Computed values

A surface Pt atom (bonded to H and 9 Pt; level with the adsorbate-free surface's top heavy atom; one of 5 alike) beside reacted SiH4 (split into SiH (on Pt) and 3 × H (on Pt)) on uncovered (111) face of platinum (coverage 0.94 per nm²) was studied in r²SCAN ΔSCF on r²SCAN+rVV10 geometries (remark: its lab check passed, but had no case like this; other products may be lower), where its core-level Pt 4f7/2 binding energy (from the Fermi level, calibrated to one measured line) equals 70.93 eV, its core-level Pt 4f7/2 binding-energy shift (relative to the substrate's own line) equals -0.13 eV, its initial-state part of the Pt 4f7/2 shift (relative to the substrate's own line) equals -0.33 eV and its final-state (screening) part of the Pt 4f7/2 shift (relative to the substrate's own line) equals 0.20 eV.